barium carbonate in No. 160 | HSE06@PBE | calculated bandgap: 6.2 eV